{"formula": "C15 ZrMo2", "sg": "Fd-3m", "case": "neutral Zr vacancy, 24-atom cell, Mo-rich", "xc": "DFT (LDA)", "remark": "doubtful: it includes the strain energy of another functional's geometry", "formation enthalpy [eV]": 5.73}
{"formula": "Ge1 In2 O6 Zn1", "sg": "R-3", "case": "neutral antisite indium on the zinc sublattice, 40-atom cell, from the pure elements", "xc": "MACE-MPA-0 (machine-learned potential)", "formation enthalpy [eV]": -0.06}
{"formula": "Hf2 S1 Se3", "sg": "P3m1", "case": "neutral sulfur self-interstitial, under -2% of biaxial strain in the (0001) plane, 24-atom cell, from the pure elements", "xc": "PBE+D3(BJ)", "remark": "doubtful", "formation enthalpy [eV]": 1.36}
{"formula": "tetragonal iron(II) telluride", "sg": "P4/nmm", "case": "neutral iron self-interstitial, 32-atom cell, Te-rich", "xc": "PET-OMat-S (machine-learned potential)", "remark": "doubtful: it includes the strain energy of another functional's geometry", "formation enthalpy [eV]": 0.73}
{"formula": "NiPS3", "sg": "C2/m", "case": "neutral P-on-Ni antisite, 30-atom cell, from the pure elements", "xc": "PET-OMat-S+D3(BJ) (machine-learned potential)", "formation enthalpy [eV]": 1.22}
{"formula": "Ge1 N4 Si2", "sg": "Imma", "case": "neutral nitrogen vacancy (next to 1 Ge and 3 Si), 28-atom cell, from the pure elements", "xc": "SevenNet-l3i5 (machine-learned potential)", "formation enthalpy [eV]": 3.35}
{"formula": "SnPt3S4Se4", "sg": "P2/m", "case": "neutral S-on-Pt antisite (site 3 of 3), 24-atom cell, from the pure elements", "xc": "DFT (PBE)", "remark": "doubtful: it includes the strain energy of another functional's geometry", "formation enthalpy [eV]": 2.80}
{"formula": "schafarzikite-type zinc antimonite", "case": "neutral oxygen vacancy (next to 2 Sb and 1 Zn), 28-atom cell, from the pure elements", "xc": "SevenNet-l3i5 (machine-learned potential)", "formation enthalpy [eV]": 3.56}
{"formula": "Al1 Ga1 P2", "sg": "P-4m2", "case": "neutral phosphorus vacancy, 32-atom cell, from the pure elements", "xc": "MACE-MPA-0+D3(BJ) (machine-learned potential)", "formation enthalpy [eV]": 2.99}
{"formula": "GaSc5N6", "sg": "Pm", "case": "neutral N vacancy (site 5 of 6), 24-atom cell, from the pure elements", "xc": "PET-OMat-S (machine-learned potential)", "formation enthalpy [eV]": 2.42}
{"formula": "Pt2Ni2GeSi3", "sg": "Pm", "case": "neutral Pt vacancy (site 2 of 2), 32-atom cell, from the pure elements", "xc": "PET-OMat-S (machine-learned potential)", "formation enthalpy [eV]": 1.93}
{"formula": "InGa2AlSb4", "sg": "P1", "case": "neutral Ga interstitial, 32-atom cell, from the pure elements", "xc": "PET-MAD-S 1.6 (machine-learned potential)", "formation enthalpy [eV]": 1.55}
{"formula": "Cd1 Mg1 Se2", "sg": "R3m", "case": "neutral selenium vacancy (next to 3 Cd and 1 Mg), 28-atom cell, from the pure elements", "xc": "DFT (PBE)", "formation enthalpy [eV]": 2.76}
{"formula": "Mo1 S2 Te2 W1", "sg": "P3m1", "case": "neutral antisite molybdenum on the tungsten sublattice, 24-atom cell, from the pure elements", "xc": "rev-vdW-DF2", "formation enthalpy [eV]": -0.44}
{"formula": "Sr3ZrTi2O9", "sg": "P-3m1", "case": "neutral Zr-on-Ti antisite, 30-atom cell, from the pure elements", "xc": "MACE-MPA-0 (machine-learned potential)", "formation enthalpy [eV]": 0.01}
{"formula": "Hf1 O8 Zr3", "sg": "I-42m", "case": "neutral oxygen vacancy (next to 1 Hf and 1 Zr), 24-atom cell, from the pure elements", "xc": "DFT (PBEsol)", "remark": "doubtful: it includes the strain energy of another functional's geometry", "formation enthalpy [eV]": 6.11}
{"formula": "S1 Se1 Sn1", "sg": "P3m1", "case": "neutral antisite selenium on the tin sublattice (site 1 of 2), 24-atom cell, from the pure elements", "xc": "revPBE+D3(BJ)", "formation enthalpy [eV]": 1.72}
{"formula": "Al1 As2 Ga10 In1 P10", "sg": "P1", "case": "neutral phosphorus vacancy (site 6 of 10), 24-atom cell, from the pure elements", "xc": "revPBE", "remark": "doubtful: it includes the strain energy of another functional's geometry", "formation enthalpy [eV]": 1.30}
{"formula": "B4 P3 Sb1", "sg": "P-43m", "case": "neutral boron vacancy, 32-atom cell, from the pure elements", "xc": "DFT (PBE)", "formation enthalpy [eV]": 1.61}
{"formula": "As1 Ga2 P1", "sg": "C2", "case": "neutral phosphorus vacancy (site 1 of 3), 36-atom cell, from the pure elements", "xc": "DFT (PBE)", "formation enthalpy [eV]": 3.23}
{"formula": "Nb1 S8 V1 W2", "sg": "P3m1", "case": "neutral sulfur vacancy (site 1 of 8), 36-atom cell, from the pure elements", "xc": "DFT (PBE)", "remark": "doubtful: it includes the strain energy of another functional's geometry", "formation enthalpy [eV]": 3.09}
{"formula": "K2 Nb1 O6 Ta1", "sg": "P4/mmm", "case": "neutral oxygen vacancy (next to 2 Nb), 30-atom cell, from the pure elements", "xc": "DFT (PBEsol)", "formation enthalpy [eV]": 5.33}
{"formula": "O8 Sn3 Ti1", "sg": "C222", "case": "neutral oxygen vacancy (site 2 of 3), 36-atom cell, from the pure elements", "xc": "DFT (PBE)", "formation enthalpy [eV]": 3.67}
{"formula": "CuIr2S4", "sg": "I41/amd", "case": "neutral C interstitial, 28-atom cell, from the pure elements", "xc": "PET-OMAD-S (machine-learned potential)", "formation enthalpy [eV]": 3.05}
{"formula": "antimony arsenide", "sg": "R3m", "case": "neutral interstitial carbon atom, 32-atom cell, As-rich", "xc": "DFT (LDA)", "formation enthalpy [eV]": 3.79}
{"formula": "La1 Rb1 S2", "sg": "R-3m", "case": "neutral sulfur vacancy, under -2% of biaxial strain in the (0001) plane, 28-atom cell, from the pure elements", "xc": "DFT (PBE)", "formation enthalpy [eV]": 4.66}
{"formula": "B19 TiPt", "sg": "Pmma", "case": "neutral antisite titanium on the platinum sublattice, 32-atom cell, Ti-rich", "xc": "PET-OMAD-S (machine-learned potential)", "formation enthalpy [eV]": 0.04}
{"formula": "Al1 B1 N2", "sg": "Cm", "case": "neutral boron self-interstitial, 32-atom cell, from the pure elements", "xc": "DFT (PBE)", "formation enthalpy [eV]": 3.35}
{"formula": "La4MgOS6", "sg": "P63mc", "case": "neutral S vacancy (5-fold site), 24-atom cell, from the pure elements", "xc": "rev-vdW-DF2", "remark": "doubtful: it includes the strain energy of another functional's geometry", "formation enthalpy [eV]": 4.33}
{"formula": "Ge5 Si1", "sg": "P3m1", "case": "neutral silicon self-interstitial, 24-atom cell, Si-rich", "xc": "DFT (PBEsol)", "remark": "doubtful", "formation enthalpy [eV]": 3.01}
{"formula": "O9 Pb3 Ti2 Zr1", "sg": "Cm", "case": "neutral antisite lead on the titanium sublattice (5-fold site), 30-atom cell, from the pure elements", "xc": "DFT (PBEsol)", "formation enthalpy [eV]": 7.65}
{"formula": "Mo1 Ru7", "sg": "Cmm2", "case": "neutral ruthenium vacancy (site 4 of 4), 32-atom cell, Mo-rich", "xc": "DFT (r2SCAN)", "remark": "doubtful: it includes the strain energy of another functional's geometry", "formation enthalpy [eV]": 3.22}